orthorhombic PdTiO4 (space group Cmmm, #65)
functional: HSEsol
formation enthalpy: -1.80 eV/atom

WBi (space group Pnma)
functional: r2SCAN+rVV10
formation enthalpy: 0.88 eV/atom

rhombohedral RhSbS3 (space group R-3, #148)
functional: vdW-DF3-opt2
formation enthalpy: -0.36 eV/atom

hexagonal Sc2Zr4Be6Si3B3 (space group P-62m, #189)
functional: DFT-r2SCAN
formation enthalpy: -0.62 eV/atom

rhombohedral La2SnS (space group R-3m, #166)
functional: r2SCAN+rVV10
formation enthalpy: -1.61 eV/atom

TiO(OH) (space group Pnma)
functional: r2SCAN+U
formation enthalpy: -2.41 eV/atom

Li8LuScTi4Te13 (space group P3m1)
functional: DFT-r2SCAN
formation enthalpy: -1.10 eV/atom

YCu3O3 (space group P2/c)
functional: DFT-r2SCAN
formation enthalpy: -1.67 eV/atom

orthorhombic scandium monosilicide (space group Pmma, #51)
functional: DFT-r2SCAN
formation enthalpy: -0.74 eV/atom

MgPd (space group P4/mmm)
functional: DFT-r2SCAN
formation enthalpy: -0.72 eV/atom

Y3WN5 (space group P4/nmm)
functional: DFT-r2SCAN
formation enthalpy: -1.51 eV/atom

monoclinic ZrNbMn2B8 (space group P2/m, #10)
functional: DFT-r2SCAN
formation enthalpy: -0.57 eV/atom

Ti2SiN4 (space group Imma)
functional: DFT-r2SCAN
formation enthalpy: -1.45 eV/atom

triclinic Zn3Sn3P4 (space group P1, #1)
functional: r2SCAN+rVV10
formation enthalpy: -0.20 eV/atom

tetragonal Ag2ZnSb (space group P4/nmm, #129)
functional: r2SCAN+rVV10
formation enthalpy: 0.00 eV/atom

Bi2CuCoO6 (space group P-1)
functional: r2SCAN+U+rVV10
formation enthalpy: -1.13 eV/atom

triclinic Ca3La2MgTa2O12 (space group P1, #1)
functional: DFT-r2SCAN
formation enthalpy: -3.41 eV/atom

tetragonal titanium dioxide (space group P42/nnm, #134)
functional: DFT-r2SCAN
formation enthalpy: -3.01 eV/atom
experimental value: TiO2 (phase not stated): formation enthalpy -944.7 kJ/mol, or -3.264 eV/atom (298 K)

AlMoO3(PO4) (space group P21)
functional: r2SCAN+rVV10
formation enthalpy: -2.52 eV/atom

cubic Ag2PdAl (space group F-43m, #216)
functional: DFT-r2SCAN
formation enthalpy: -0.26 eV/atom

tetragonal RuWO4N (space group P-421m, #113)
functional: r2SCAN+rVV10
formation enthalpy: -1.60 eV/atom

triclinic LiSi3BO8 (space group P-1, #2)
functional: DFT-r2SCAN
formation enthalpy: -2.86 eV/atom

rhombohedral Ba2Fe3O7 (space group R3m, #160)
functional: DFT-r2SCAN
formation enthalpy: -2.12 eV/atom

triclinic BiNbSbSe6 (space group P-1, #2)
functional: r2SCAN+rVV10
formation enthalpy: -0.49 eV/atom